Simulation summary

1. O interstitial (O_i) near the interface, m-ZrO<sub>2</sub>(001) on a-SiO<sub>2</sub>, d = 4.1 Å from interface 1 into a-SiO<sub>2</sub>, bonding: 2 Si (q = 0), 2 Si (q = -2): TASK (remark: one site in one model; a metastable level in HSE06; includes a wider rearrangement of the stack; the defect moves or rebonds away from this site; not converged with the cell's size; its depth differs with its charge; the same calculation in HSE06 missed its lab check) transition level above valence band of monoclinic ZrO2 (-1/-2) 1.78 eV